{"formula": "Ir(111)-(2×2)-O (θ = 1/4, fcc sites)", "case": "surface Ir atom (bonded to 9 Ir, and to S of the adsorbate; 1.2 Å below the adsorbate-free surface's top heavy atom) beside intact adsorbed COS, coverage 0.98 per nm²", "xc": "r2SCAN ΔSCF on r2SCAN+rVV10 geometries", "remark": "its lab check passed, but had no case like this; at best metastable, as a reacted form is lower", "Ir 4f7/2 binding energy (referenced to the Fermi level, calibrated to one measured line) [eV]": 60.47, "Ir 4f7/2 binding energy shift relative to the substrate peak [eV]": -0.34, "initial-state Ir 4f7/2 chemical shift referenced to the substrate signal [eV]": -0.46, "final-state (screening) contribution to the Ir 4f7/2 binding energy shift from the substrate line [eV]": 0.12}